Relaxed structures from a DFT study of N on O's site next to interstitial H in SnO (P4/nmm)

They can include metastable forms, forms that only their symmetry keeps from distorting, and reference structures, such as a clean host or a free molecule. Many lattices were held, and may come from another functional. Learned potentials proposed many of the starting structures, and made any amorphous part.

A supercell with the defect (1 H, 1 N, 35 O and 36 Sn atoms), relaxed in r2SCAN:
73
Lattice="-3.8079 3.8079 -9.8774 11.4238 0 0 -3.8079 -11.4238 0" pbc="T T T"
O -4.755 0.917 -9.875
O 4.854 2.931 -9.86
N -1.229 -6.657 -9.798
O 1.068 -4.881 -9.816
O -0.885 -2.921 -9.784
O -4.883 -2.761 -9.818
O 0.992 -0.944 -9.827
O 4.67 -0.876 -9.832
O 2.83 1.075 -9.788
O -2.792 2.77 -9.841
H -0.745 -6.655 -8.895
Sn -6.523 -6.661 -8.79
Sn -3.138 -6.656 -8.788
Sn -2.92 -2.851 -8.706
Sn 1.01 -2.885 -8.709
Sn 4.682 -2.823 -8.714
Sn -2.847 0.867 -8.726
Sn 0.884 0.956 -8.696
Sn 4.745 1.007 -8.692
Sn 1.411 -6.686 -8.615
Sn -4.791 -8.605 -6.099
Sn -0.987 -8.531 -6.08
Sn -0.983 -4.788 -6.081
Sn 2.876 -4.788 -6.076
Sn 6.631 -4.719 -6.102
Sn -0.943 -0.964 -6.091
Sn 6.623 -0.957 -6.069
Sn 2.838 -0.943 -6.092
Sn 2.88 -8.582 -6.037
O -4.801 -6.656 -5.026
O 0.952 -4.816 -4.974
O -0.945 -2.884 -4.96
O 2.832 -2.889 -4.976
O -2.861 -0.962 -4.968
O 2.835 1.005 -4.963
O -2.903 -8.562 -4.944
O 4.764 -8.615 -4.874
O 0.952 -8.536 -4.949
O -1.006 -6.661 -4.877
O 2.896 -6.68 -4.891
O -2.894 -4.737 -4.938
O 4.754 -4.748 -4.912
O 6.627 -2.817 -4.879
O 0.972 -0.965 -4.906
O 4.699 -0.941 -4.899
O -0.951 0.909 -4.906
O 6.632 0.94 -4.906
Sn -2.928 -6.655 -3.794
Sn 0.949 -6.666 -3.76
Sn 4.788 -6.665 -3.766
Sn 0.95 -2.893 -3.805
Sn 4.723 -2.853 -3.756
Sn -2.869 -2.843 -3.779
Sn 8.568 0.908 -3.753
Sn 0.945 0.954 -3.777
Sn 4.719 0.972 -3.777
Sn 6.693 -8.545 -1.199
Sn -1.014 -8.43 -1.229
Sn 2.805 -1.079 -1.234
Sn -0.895 -1.02 -1.167
Sn 2.849 -8.611 -1.065
Sn 2.874 -4.857 -1.139
Sn -1.015 -4.763 -1.147
Sn 6.637 -4.673 -1.138
Sn 6.621 -0.89 -1.076
O -1.019 -10.437 -0.274
O 6.643 -6.652 -0.101
O 0.936 -4.855 -0.061
O 6.856 -10.515 -0.03
O 8.564 -8.516 -0.005
O 0.799 -8.432 -0.038
O 2.808 -2.996 -0.02
O 4.557 -1.027 -0.003

A supercell with the defect (1 H, 1 N, 35 O and 36 Sn atoms), relaxed in HSE06:
73
Lattice="-3.8079 3.8079 -9.8774 11.4238 0 0 -3.8079 -11.4238 0" pbc="T T T"
O 4.86 2.932 -9.866
N -1.236 -6.657 -9.787
O 1.075 -4.884 -9.818
O -0.88 -2.924 -9.781
O -4.888 -2.755 -9.816
O 0.996 -0.944 -9.828
O 4.666 -0.872 -9.833
O 2.828 1.084 -9.789
O -2.789 2.767 -9.84
H -0.765 -6.66 -8.881
Sn -6.525 -6.661 -8.794
Sn -3.145 -6.661 -8.79
Sn 1.011 -2.886 -8.716
Sn -2.924 -2.849 -8.711
Sn 4.682 -2.82 -8.718
Sn -2.845 0.866 -8.732
Sn 0.883 0.955 -8.705
Sn 4.743 1.008 -8.703
Sn 1.415 -6.686 -8.631
Sn -4.79 -8.603 -6.094
Sn -0.986 -8.532 -6.076
Sn -0.98 -4.785 -6.075
Sn 2.878 -4.785 -6.069
Sn 6.631 -4.721 -6.096
Sn -0.942 -0.964 -6.083
Sn 6.625 -0.957 -6.061
Sn 2.838 -0.943 -6.084
Sn 2.882 -8.583 -6.032
O 0.953 -8.536 -4.953
O -4.801 -6.655 -5.027
O 0.954 -4.817 -4.974
O -0.942 -2.884 -4.959
O 2.832 -2.891 -4.976
O -2.859 -0.964 -4.968
O 2.835 1.008 -4.963
O -2.903 -8.561 -4.948
O 4.765 -8.617 -4.876
O -1.006 -6.66 -4.883
O 2.898 -6.681 -4.894
O -2.893 -4.736 -4.941
O 4.754 -4.747 -4.914
O 6.627 -2.817 -4.88
O 0.975 -0.966 -4.906
O 4.698 -0.94 -4.9
O -0.95 0.908 -4.908
O 6.633 0.94 -4.906
Sn -2.925 -6.655 -3.806
Sn 0.95 -6.668 -3.772
Sn 4.787 -6.665 -3.776
Sn 0.952 -2.894 -3.812
Sn 4.724 -2.853 -3.764
Sn -2.869 -2.844 -3.787
Sn 8.569 0.909 -3.762
Sn 0.945 0.956 -3.786
Sn 4.72 0.972 -3.786
Sn 6.697 -8.539 -1.191
Sn -1.015 -8.429 -1.218
Sn 2.803 -1.08 -1.224
Sn -0.891 -1.024 -1.162
Sn 2.842 -8.613 -1.052
Sn 2.873 -4.858 -1.131
Sn -1.013 -4.764 -1.139
Sn 6.638 -4.675 -1.131
Sn 6.618 -0.886 -1.068
O -1.021 -10.434 -0.266
O 6.644 -6.651 -0.1
O 0.937 -4.86 -0.06
O 6.863 -10.518 -0.029
O 8.564 -8.513 -0.001
O 0.794 -8.427 -0.034
O 2.806 -3.002 -0.02
O -0.943 -2.893 0.001
O 4.549 -1.028 0.001

A supercell with the defect (1 H, 1 N, 35 O and 36 Sn atoms), relaxed in PBEsol:
73
Lattice="-3.8079 3.8079 -9.8774 11.4238 0 0 -3.8079 -11.4238 0" pbc="T T T"
O 4.856 2.936 -9.86
N -1.234 -6.66 -9.779
O 1.064 -4.881 -9.809
O -0.889 -2.917 -9.772
O -4.882 -2.762 -9.804
O 0.995 -0.942 -9.828
O 4.67 -0.881 -9.82
O 2.832 1.078 -9.786
O -2.793 2.769 -9.834
H -0.749 -6.666 -8.861
Sn -6.514 -6.656 -8.792
Sn -3.156 -6.66 -8.787
Sn 1.017 -2.884 -8.7
Sn -2.921 -2.847 -8.687
Sn 4.674 -2.827 -8.704
Sn -2.851 0.862 -8.716
Sn 0.883 0.957 -8.691
Sn 4.749 1.013 -8.682
Sn 1.419 -6.686 -8.604
Sn -4.796 -8.611 -6.115
Sn -0.982 -8.525 -6.09
Sn -0.987 -4.793 -6.085
Sn 2.875 -4.788 -6.089
Sn 6.64 -4.714 -6.116
Sn -0.942 -0.96 -6.102
Sn 6.623 -0.959 -6.076
Sn 2.841 -0.943 -6.101
Sn 2.882 -8.579 -6.044
O -2.903 -8.566 -4.957
O -4.801 -6.658 -5.042
O 0.947 -4.818 -4.978
O -0.947 -2.88 -4.967
O 2.83 -2.894 -4.978
O -2.861 -0.96 -4.973
O 2.84 1.009 -4.971
O 4.763 -8.615 -4.869
O 0.956 -8.531 -4.947
O -1.008 -6.664 -4.869
O 2.899 -6.673 -4.891
O -2.891 -4.74 -4.926
O 4.76 -4.745 -4.925
O 6.632 -2.818 -4.874
O 0.976 -0.962 -4.906
O 4.699 -0.947 -4.895
O -0.952 0.909 -4.904
O 6.63 0.939 -4.909
Sn -2.936 -6.663 -3.788
Sn 4.794 -6.659 -3.765
Sn 0.949 -2.894 -3.801
Sn -2.865 -2.839 -3.769
Sn 0.949 0.958 -3.775
Sn 4.721 0.973 -3.77
Sn 0.951 -6.664 -3.748
Sn 4.722 -2.857 -3.749
Sn 8.566 0.905 -3.744
Sn 6.689 -8.548 -1.213
Sn -1.01 -8.418 -1.24
Sn -1.02 -4.768 -1.15
Sn 2.798 -1.089 -1.248
Sn -0.892 -1.02 -1.176
Sn 2.846 -8.615 -1.055
Sn 2.874 -4.862 -1.144
Sn 6.642 -4.667 -1.145
Sn 6.622 -0.883 -1.078
O -1.022 -10.439 -0.306
O 6.641 -6.652 -0.111
O 0.932 -4.855 -0.062
O 6.861 -10.51 -0.037
O 8.566 -8.513 -0.015
O 0.798 -8.437 -0.025
O 2.805 -2.999 -0.017
O -0.951 -2.891 -0.001
O 4.557 -1.029 -0.013

A supercell with the defect (1 H, 1 N, 35 O and 36 Sn atoms), relaxed in RPBE:
73
Lattice="-3.8079 3.8079 -9.8774 11.4238 0 0 -3.8079 -11.4238 0" pbc="T T T"
N -1.263 -6.675 -9.861
O 3.056 -6.698 -9.853
O -1.016 0.79 -9.86
O 4.845 2.96 -9.875
O 1.033 -4.904 -9.779
O -0.873 -2.893 -9.774
O -4.889 -2.764 -9.764
O 1.015 -0.925 -9.82
O 4.652 -0.892 -9.786
O 2.847 1.091 -9.782
O -2.791 2.773 -9.787
H -0.713 -6.701 -8.993
Sn -3.138 -6.666 -8.781
Sn -6.489 -6.641 -8.748
Sn 1.021 -2.882 -8.674
Sn -2.912 -2.83 -8.66
Sn 4.654 -2.845 -8.672
Sn -2.872 0.844 -8.687
Sn 0.893 0.962 -8.659
Sn 4.749 1.028 -8.66
Sn 1.412 -6.695 -8.535
Sn -4.811 -8.63 -6.137
Sn 2.9 -8.568 -6.057
Sn -0.98 -8.51 -6.129
Sn -1.002 -4.807 -6.118
Sn 2.884 -4.794 -6.112
Sn 6.654 -4.694 -6.136
Sn 6.611 -0.973 -6.103
Sn -0.928 -0.943 -6.126
Sn 2.839 -0.942 -6.116
O -4.804 -6.659 -5.079
O -2.915 -8.573 -4.988
O 0.974 -8.507 -4.954
O 0.934 -4.836 -5.003
O -0.94 -2.872 -4.999
O 2.816 -2.912 -4.978
O -2.86 -0.955 -5.003
O 2.857 1.029 -4.98
O -1.023 -6.675 -4.856
O 2.922 -6.656 -4.867
O -2.892 -4.736 -4.899
O 4.778 -4.728 -4.936
O 0.99 -0.951 -4.88
O 4.683 -0.957 -4.875
O -0.953 0.903 -4.864
O 6.62 0.932 -4.932
O 4.763 -8.622 -4.833
O 6.641 -2.807 -4.839
Sn -2.951 -6.677 -3.77
Sn 0.939 -2.909 -3.784
Sn 4.724 0.986 -3.754
Sn 0.954 -6.655 -3.721
Sn 4.816 -6.646 -3.737
Sn 4.718 -2.86 -3.71
Sn -2.848 -2.821 -3.743
Sn 8.553 0.888 -3.712
Sn 0.963 0.975 -3.742
Sn -1.001 -8.405 -1.258
Sn 2.776 -1.101 -1.254
Sn 6.665 -8.581 -1.222
Sn 2.879 -4.853 -1.169
Sn -1.043 -4.786 -1.172
Sn 6.648 -4.667 -1.165
Sn -0.892 -0.994 -1.185
Sn 2.852 -8.601 -1.094
Sn 6.617 -0.908 -1.145
O -1.008 -10.434 -0.322
O 6.621 -6.673 -0.132
O 0.916 -4.862 -0.098
O 8.564 -8.514 -0.033
O 0.817 -8.418 -0.015
O -0.966 -2.887 -0.028
O 4.55 -1.052 -0.03
